At the optB88-vdW//r2SCAN+rVV10 level, HfCl4 adsorbed on a full inhibitor layer of tris(dimethylamino)(methyl)silane (bound by SiMe(NMe2)3 + H* → SiC5H15N2* + C2H7N; 1.4 per nm²) on amorphous SiO2 film surface with an areal OH density of 4.1/nm² (surface cell area 1.45 nm²) (remark: not checked against measurements; one patch of a glass that a learned potential made; the slab has a lower form) shows a molecular adsorption energy (negative if bound) of -0.90 eV.
At the optB88-vdW//r2SCAN+rVV10 level, (cyclopentadienyl)trimethoxohafnium adsorbed on a full inhibitor layer of bis(dimethylamino)dimethylsilane (bound by SiMe2(NMe2)2 → SiC6H17N2* + ½ H2; 1.9 per nm²), less one molecule per cell, on pristine Ru(0001) (surface cell area 1.57 nm²) (remark: not checked against measurements) shows a molecular adsorption energy (negative if bound) of -1.33 eV.
According to rev-vdW-DF2//r2SCAN+rVV10, H2O adsorbed on a full inhibitor layer of methanesulfonic acid (bound by MeSO3H → CH3SO3* + ½ H2; 6.1 per nm²) on bare W(110) (1.48 nm² cell) (remark: r2SCAN+rVV10 missed its lab check on layers' densities and losses; includes a rearrangement of the surface) has a molecular adsorption energy (negative if bound) of -1.39 eV.
At the HSE06-D3(BJ)//r2SCAN+rVV10 level, WCl5 adsorbed on a full inhibitor layer of (dimethylamino)trimethylsilane (bound by SiMe3(NMe2) + H* → SiC3H9* + C2H7N; 2.7 per nm²), less one molecule per cell, on amorphous Al2O3 film surface with an areal OH density of 7.2/nm² (surface cell area 1.11 nm²) (remark: not checked against measurements; one patch of a glass that a learned potential made; the slab has a lower form) shows a molecular adsorption energy (negative if bound) of -1.77 eV.
At the optB88-vdW//r2SCAN+rVV10 level, H2 adsorbed on a full inhibitor layer of methanesulfonic acid (bound by MeSO3H + NH2* → CH3SO3* + NH3; 3.4 per nm²) on amorphous Si3N4 film surface with NH2 and NH site densities of 4.3 and 4.3 nm⁻², respectively (surface cell area 1.16 nm²) (remark: r2SCAN+rVV10 missed its lab check on layers' densities and losses; one patch of a glass that a learned potential made; the slab has a lower form) shows a molecular adsorption energy (negative if bound) of -0.09 eV.
According to RPBE//r2SCAN+rVV10, bis(hexafluoroacetylacetonato)copper adsorbed on pristine Cu(111) (surface cell area 1.48 nm²) (remark: not checked against measurements; a lower, reacted state exists; the adsorbed molecule has a nearly broken bond) has a molecular adsorption energy (negative if bound) of 1.27 eV.
At the ωB97M-V//r2SCAN+rVV10 level, chlorotrimethylsilane adsorbed on amorphous HfO2 film surface with an areal OH density of 6.7/nm² (surface cell area 1.19 nm²) (remark: not checked against measurements; one patch of a glass that a learned potential made) shows a molecular adsorption energy (negative if bound) of -0.94 eV.
According to r2SCAN+rVV10, HfCl4 adsorbed on a full inhibitor layer of acetylacetone (enol) (bound by Hacac + OH* → C5H7O2* + H2O; 3.0 per nm²), less one molecule per cell, on hydroxylated monoclinic ZrO2(-111), with 4.5 bridging OH per nm² (1.33 nm² cell) (remark: not checked against measurements; the reference layer relaxed to a lower form) has a molecular adsorption energy (negative if bound) of -2.04 eV.
At the rev-vdW-DF2//r2SCAN+rVV10 level, Mo(CO)6 adsorbed on a full inhibitor layer of trimethoxy(phenyl)silane (bound by SiPh(OMe)3 → SiC9H13O3* + ½ H2; 1.3 per nm²), less one molecule per cell, on pristine Mo(110) (surface cell area 1.54 nm²) (remark: not checked against measurements; the adsorbed molecule has taken so much charge that it has all but reacted) shows a molecular adsorption energy (negative if bound) of -4.83 eV.
At the optB88-vdW//r2SCAN+rVV10 level, Mo(C6H6)2 adsorbed on a full inhibitor layer of bis(dimethylamino)dimethylsilane (bound by SiMe2(NMe2)2 → SiC4H12N* + C2H6N*; 1.1 per nm²), less one molecule per cell, on bare TiN(100) slab (surface cell area 1.78 nm²) (remark: not checked against measurements; a structure isn't fully relaxed; its electronic state is in doubt) shows a molecular adsorption energy (negative if bound) of -1.02 eV.